First-principles data

Cu2Pt(010) surface (P2_1/m, #11), t_film = 5.4 Å by r2SCAN meta-GGA -> specific surface energy 1.94 J/m2
AgCo3(100) surface (Pmmn, #59), t_film = 8.2 Å by LDA (VWN) (remark: doubtful: it includes the strain energy of another functional's geometry) -> specific surface energy 2.15 J/m2
Fe2PdPt(110) surface (Pmmm, #47), t_film = 6.5 Å by SevenNet-0 (machine-learned potential) -> specific surface energy 1.46 J/m2
CuS3Ta(001) surface (Pnma, #62), t_film = 11.7 Å by DFT (PBEsol) -> specific surface energy 0.22 J/m2
Co2GeSi(001) surface (P2_1, #4), t_film = 13.5 Å by r2SCAN meta-GGA -> specific surface energy 2.00 J/m2
HfN3Ti2(10-10) surface (P-3m1, #164), t_film = 5.3 Å by PET-MAD-S 1.6 (machine-learned potential) -> specific surface energy 2.92 J/m2
NiPtV(001) surface (C2/c, #15), t_film = 10.7 Å by DFT (PBEsol) -> specific surface energy 2.33 J/m2
Ag2CO3 (P21/m), (001) surface, 14.8 Å film by DFT (PBEsol) -> specific surface energy 0.41 J/m2
TiSb2 (titanium diantimonide) (I4/mcm, #140), (101) face, t_film = 10.8 Å by WC (remark: doubtful: it includes the strain energy of another functional's geometry) -> specific surface energy 1.09 J/m2
CuO2Sn(100) surface (P4/nmm, #129), t_film = 3.8 Å by PET-OMAD-S (machine-learned potential) -> specific surface energy 0.41 J/m2
AuCu3-type YIn3 (Pm-3m), (111) surface, 5.3 Å film by PET-MAD-S 1.6 (machine-learned potential) -> specific surface energy 0.84 J/m2
AlCSiTa(11-20) surface (R3m, #160), t_film = 6.1 Å by r2SCAN meta-GGA (remark: doubtful: it includes the strain energy of another functional's geometry) -> specific surface energy 1.85 J/m2
CrHTi(110) surface (Amm2, #38), t_film = 7.5 Å by DFT (PBE) (remark: doubtful: it includes the strain energy of another functional's geometry) -> specific surface energy 2.27 J/m2
TiIrO4 (I-4m2), (100) surface, 3.9 Å film by vdW-DF2 -> specific surface energy 0.68 J/m2
chalcopyrite zinc tin arsenide(110) surface (I-42d, #122), t_film = 8.3 Å by WC (remark: doubtful: it includes the strain energy of another functional's geometry) -> specific surface energy 0.64 J/m2
Ga2PSb(11-20) surface (P3m1, #156), t_film = 4.1 Å by DFT (PBE) -> specific surface energy 0.32 J/m2